TM gives the (010) AlBiCa2O6 surface (P2_1/c) (11.1 Å thin film) (remark: doubtful: it includes the strain energy of another functional's geometry) a γ_surf of 1.48 J m⁻².

r2SCAN predicts that a Nb atom occupying a Ti lattice site in L21 AlCu2Ti (on 1 of 8 sublattice sites) has a density of states within about 0.4 eV of the Fermi energy of 0.442 states/eV per atom.

HSE06 predicts that a slab model of the (010) surface of Ag3F7Mn (≈11-Å-thick layer, indices in the ordered crystal's lattice basis) has a highest spin magnetic moment among all atomic sites of 2.698 μ_B.

HSE12s gives CoCuAl2 (Cmme) a theoretical bandgap of 0.00 eV.

vdW-DF gives the (100) CuPtW surface (P4/nmm) (6.9 Å thin film) a workfunction of 4.38 eV.

LDA predicts that Ba3O9Sb2Y (P-3m1) has a density of states within about 0.4 eV of the Fermi energy of 0.086 states/eV per atom.

SevenNet-l3i5 (machine-learned potential) gives the (11-20) surface of La2NiCuGe2 (P-6m2) (4.2 Å film) a γ_surf of 1.13 J m⁻².

GAM gives the (001) surface of Ti4Pd4Au3 (I4/mmm) (15.7 Å film) a workfunction of 4.73 eV.

HSE06 predicts that a neutral Rh-on-Co antisite in Rh3Co (P63/mmc) (24-atom cell, Co-rich) (remark: doubtful: it includes the strain energy of another functional's geometry) has an E_form of -0.11 eV.

PBEsol predicts that the (100) BaIrRhSn2 surface (I-4m2) (6.7 Å thin film) (remark: doubtful) has a density of states within about 0.2 eV of the Fermi energy of 0.506 states/eV per atom.

SCAN+rVV10 predicts that GeSSnTe (Pm) has a conduction-band effective mass of 0.29 mₑ.

HSE06 predicts that a neutral S vacancy in Y6SiTe3S2 (C2/m) (36-atom cell) has a density of states within about 0.4 eV of the Fermi energy of 0.345 states/eV per atom.

PET-OMat-S (machine-learned potential) predicts that substitutional Ru in BC8 Si (on 1 of 64 sublattice sites) has a substitutional energy of 0.46 eV.

LDA predicts that a (001) film of TaRh (about 11 Å thick ({0001} on the underlying hexagonal axes), with Co for the outermost Rh) has a workfunction of 4.60 eV.

HSE06 gives a neutral Te antisite on the Se site (site 2 of 2) in Cd5S2Se2Te (P1) (supercell of 30 atoms) a theoretical largest Eg near the Fermi energy of 1.302 eV and a theoretical highest occupied to lowest unoccupied eigenvalue gap of 1.302 eV.

rSCAN predicts that a neutral O vacancy (next to 2 H) in kieserite-type H2NiO5Se (supercell of 36 atoms) has a total magnetic moment per cell of 8 μ_B and a highest spin magnetic moment among all atomic sites of 1.697 μ_B.

PBEsol predicts that the (001) Fe2Ni surface (Cmcm) (3.4 Å thin film) has a magnetization M of 2.18 μ_B/atom.

r2SCAN+D3(BJ) predicts that an O atom occupying a N lattice site in Cl4NV (P-1) (on 1 of 6 sublattice sites) has a total magnetic moment per cell of 1 μ_B.

HSE06 gives the (100) surface of InGa2N2As (Imm2) (5.2 Å film) an ionization energy of 4.66 eV.

r2SCAN gives a Nb atom occupying a Zn lattice site in stannite Cu2SiTe4Zn (on 1 of 4 sublattice sites) (remark: doubtful: the moment doesn't fit the electron count, so bands are partly filled on this k-mesh) a total magnetic moment per cell of 1.148 μ_B and a highest spin magnetic moment among all atomic sites of 0.962 μ_B.

PBEsol predicts that a Cu atom occupying an Au lattice site (14-fold site) in Au4Ca3Sn (R-3m) (on 1 of 16 sublattice sites) has a density of states within about 0.4 eV of the Fermi energy of 0.397 states/eV per atom.

HISS predicts that a slab model of the (10-10) surface of Al3Hf3Pd2Rh (about 12 Å thick, orientation given in the ordered crystal's axes, with silver in place of the outermost palladium) has a density of states within about 0.2 eV of the Fermi energy of 0.436 states/eV per atom.

MACE-MPA-0 (machine-learned potential) predicts that a neutral Sr antisite on the La site in LaPSeSr (R3m) (28-atom supercell, referenced to the pure elements) has an E_form of 0.80 eV.

PBEsol gives a La atom occupying an Y lattice site (20-fold site) in Al2CuY (C2/m) (on 1 of 9 sublattice sites) a density of states within about 0.4 eV of the Fermi energy of 0.543 states/eV per atom.

r2SCAN gives the (010) surface of Sc4AsTe4 (C2/m) (6.0 Å film) an average nearest-neighbor distance ⟨dNN⟩ of 2.740 Å, a slab thickness between the outermost nuclei of 4.717 Å and a smallest interatomic separation of 2.613 Å.

r2SCAN gives a Ni atom occupying a Pt lattice site (site 2 of 2) in AuPt3Zn4 (P4/mmm) (on 1 of 12 sublattice sites) a density of states within about 0.4 eV of the Fermi energy of 0.242 states/eV per atom.

rVV10 predicts that CrGe2F6 (P-1) has a magnetization M of 0.44 μ_B/atom.

r2SCAN predicts that Pb substituting for Cu in delafossite CuAlO2 (R-3m) (25% Pb) has a cell parameter a of 2.855 Å, a lattice parameter c of 17.95 Å, an average bond length at the dopant site (2 nearest neighbors) of 2.230 Å and a per-atom volume change ΔV/V0 of 6.693 %.

r2SCAN gives La2MgSi2 (P4/mbm) a density of states within about 0.4 eV of the Fermi energy of 0.356 states/eV per atom.

r2SCAN+SOC gives the (010) Ag3F2S surface (Immm) (7.3 Å thin film) (remark: doubtful: it includes the strain energy of another functional's geometry) a γ_surf of 0.42 J m⁻².

r2SCAN+rVV10 gives Pt4SSe5Te2 (Pm) (remark: doubtful) a density of states within about 0.4 eV of the Fermi energy of 0.254 states/eV per atom.

r2SCAN gives Al6As2PSb3 (Cm) a conduction-band effective mass of 0.34 mₑ.